1. ZnSnCl6 in R-3: PET-MAD-S 1.6+D3(BJ) (machine-learned potential) VRH shear modulus G 23.15 GPa, E_VRH 58.06 GPa, elastic tensor component C11 65.15 GPa, elastic tensor component C12 19.45 GPa, elastic tensor component C13 26.28 GPa, elastic tensor component C33 83.61 GPa
2. CdGaAsS in R3m: PET-MAD-S 1.6 (machine-learned potential) VRH shear modulus G 29.14 GPa, E_VRH 75.36 GPa, elastic tensor component C11 101.3 GPa, elastic tensor component C12 38.15 GPa, elastic tensor component C13 36.43 GPa, elastic tensor component C33 123.9 GPa
3. Al4GaNPAs3 in Cm: PET-OMat-S (machine-learned potential) VRH shear modulus G 45.41 GPa, E_VRH 113.9 GPa, highest Γ-point phonon frequency of the simulation cell 666.3 cm^-1, excess enthalpy over a mechanical mixture of Cm Ga5NPAs3 and Cm Al5NPAs3 20.42 meV atom⁻¹, isotropic Poisson ratio (VRH) 0.254, calculated Vickers hardness (empirical relation) 6.857 GPa
4. GeSi9C2 in Pmm2: PET-MAD-S 1.6 (machine-learned potential) VRH shear modulus G 70.71 GPa, E_VRH 176.2 GPa, isotropic Poisson ratio (VRH) 0.246, calculated Vickers hardness (empirical relation) 10.68 GPa, longitudinal sound speed in the polycrystalline material 8.459 km/s, shear sound speed (polycrystalline) 4.908 km/s
5. Zr2Te4SeS in Pm: rVV10 VRH shear modulus G 22.63 GPa, E_VRH 56.55 GPa, excess enthalpy over a mechanical mixture of P21/m ZrTe2S and P21/m ZrTe2Se 2.520 meV atom⁻¹, isotropic Poisson ratio (VRH) 0.249
6. BaIn2Sb in P4mm: PET-OMat-S (machine-learned potential) VRH shear modulus G 13.76 GPa, E_VRH 34.27 GPa, elastic tensor component C11 44.77 GPa, elastic tensor component C12 21.92 GPa, elastic tensor component C13 15.35 GPa, elastic tensor component C33 22.93 GPa
7. CsTlCu2BrCl3 in P1: PET-OMAD-S (machine-learned potential) VRH shear modulus G 3.52 GPa, E_VRH 9.44 GPa, highest Γ-point phonon frequency of the simulation cell 392.5 cm^-1, excess enthalpy over a mechanical mixture of I222 CsTlCu2Cl4 and I222 CsTlCu2Br4 -1.397 meV atom⁻¹, isotropic Poisson ratio (VRH) 0.343, longitudinal sound speed in the polycrystalline material 1.831 km/s
8. In4PAs2Sb in I-4: PET-OMAD-S (machine-learned potential) VRH shear modulus G 24.66 GPa, E_VRH 64.00 GPa, elastic tensor component C11 73.87 GPa, elastic tensor component C12 42.58 GPa, elastic tensor component C13 41.87 GPa, elastic tensor component C33 73.85 GPa
9. RuPtP in F-43m: PET-OMAD-S (machine-learned potential) VRH shear modulus G 77.23 GPa, E_VRH 209.7 GPa, elastic tensor component C11 475.4 GPa, elastic tensor component C12 129.9 GPa, elastic tensor component C44 41.96 GPa, isotropic Poisson ratio (VRH) 0.357
10. Mg2BeTe3 in Cc: MACE-MPA-0 (machine-learned potential) VRH shear modulus G 18.12 GPa, E_VRH 48.40 GPa, isotropic Poisson ratio (VRH) 0.336, longitudinal sound speed in the polycrystalline material 4.257 km/s, shear sound speed (polycrystalline) 2.118 km/s, elastic-constant Debye temperature TD 227.3 K
11. Ba2LuPO6 in Fm-3m: PBEsol VRH shear modulus G 102.8 GPa, E_VRH 256.8 GPa, elastic tensor component C11 296.7 GPa, elastic tensor component C12 107.0 GPa, elastic tensor component C44 108.6 GPa
12. Ir2RhPt in I-4m2: SevenNet-0 (machine-learned potential) VRH shear modulus G 63.44 GPa, E_VRH 176.7 GPa, elastic tensor component C11 317.1 GPa, elastic tensor component C12 252.3 GPa, elastic tensor component C13 252.7 GPa, elastic tensor component C33 325.3 GPa